We ran AM05 on trigonal Mg2GeO4 (P-3m1, No. 164) and found that its mean electron mass is 0.37 m_e.
We ran DFT-PBEsol on BaAg2HfSeS3 (P1) (remark: doubtful) and found that its mean electron mass is 0.63 m_e.
When trigonal TeAsBr (P3m1, No. 156) is calculated with rev-vdW-DF2, the mean electron mass is 0.22 m_e.
When orthorhombic ordered Mg0.25Cd0.75Se0.25Te0.75 (Pmm2, No. 25) is calculated with DFT-r2SCAN, the mean electron mass is 0.12 m_e.
When trigonal Sc2SSeH2 (P-3m1, No. 164) is calculated with DFT-PBEsol, the mean electron mass is 0.24 m_e.
We ran r2SCAN+D3(BJ) on cubic Sr2ScSbO6 (Fm-3m, No. 225) and found that its mean electron mass is 0.57 m_e.
When rhombohedral LaAlSb2S6 (R3m, No. 160) is calculated with rVV10, the mean electron mass is 0.32 m_e.
We ran r2SCAN+D4 on monoclinic Rb4AuI2Cl (P2/m, No. 10) (remark: doubtful) and found that its mean electron mass is 0.83 m_e.
When monoclinic AlGaSSe2 (Cc, No. 9) is calculated with DFT-r2SCAN (remark: doubtful), the mean electron mass is 0.30 m_e.
When monoclinic GaAlB2AsP3 (Pm, No. 6) is calculated with DFT-PBEsol, the mean electron mass is 0.35 m_e.
When YTeI (Pmmn) is calculated with rVV10 (remark: doubtful), the mean electron mass is 0.71 m_e.
We ran DFT-r2SCAN on Rb2Mg2PBi (P4mm) and found that its mean electron mass is 0.15 m_e.
We ran MGGAC on trigonal BaTiP2S8 (P-3, No. 147) and found that its mean electron mass is 2.17 m_e.
We ran WC+SOC on NaGaS2 (P-3m1) and found that its mean electron mass is 0.45 m_e.
We ran DFT-r2SCAN on HfSnTe4 (I-4) and found that its mean electron mass is 0.51 m_e.
When orthorhombic Bi4S3O4 (Amm2, No. 38) is calculated with DFT-r2SCAN, the mean electron mass is 0.48 m_e.
When monoclinic AgBO2 (C2/m, No. 12) is calculated with DFT-HSE06, the mean electron mass is 0.71 m_e.
When hexagonal KLuO2 (P63/mmc, No. 194) is calculated with DFT-PBEsol, the mean electron mass is 0.39 m_e.
We ran DFT-r2SCAN on monoclinic Mg2PbSnSe4 (P2/m, No. 10) (remark: doubtful) and found that its mean electron mass is 0.36 m_e.
When monoclinic CuCdAlSe3 (Cm, No. 8) is calculated with DFT-PBEsol (remark: doubtful: the gap is so narrow that the bands may be inverted), the mean electron mass is 0.06 m_e.
We ran DFT-PBEsol on rhombohedral ordered Cd0.6Mg0.4S0.6Se0.4 (R3m, No. 160) and found that its mean electron mass is 0.15 m_e.
We ran TASK on monoclinic CdZn5SSe5 (Cm, No. 8) and found that its mean electron mass is 0.18 m_e.
When hexagonal Zn3STe2 (P63mc, No. 186) is calculated with r2SCAN+SOC, the mean electron mass is 0.16 m_e.
We ran DFT-r2SCAN on orthorhombic ordered Sc0.2Ga0.2Al0.6N (Imm2, No. 44) and found that its mean electron mass is 0.53 m_e.